DFT results

With PBEsol, we obtain for the perovskite compound CaZrO$_3$ (stress-free Pnma structure, pseudocubic axes a ≤ b ≤ c, single domain, 0 K, constant strain) a smallest principal value of the zero-frequency dielectric tensor of 30.8, a principal static dielectric constant ε$_2$ (ε$_1$ ≤ ε$_2$ ≤ ε$_3$) of 32.5 and a static dielectric constant κ along the highest-permittivity principal axis of 56.7.

Calculations on the band of the bend of SiH bonded to three Si (2 modes per cell) at the reacting site after the step Si2H6(g) → Si2H5* + H* (at the two atoms of one dimer (bare Si and bare Si)) on otherwise H-passivated Si(001)-(2×1) surface (2.4 nm² surface cell) with r2SCAN+rVV10 (remark: the product may have lower forms) yield an intensity-weighted mean harmonic frequency of 623 cm^-1 and a ν̃_harm with H replaced by ²H of 465 cm^-1.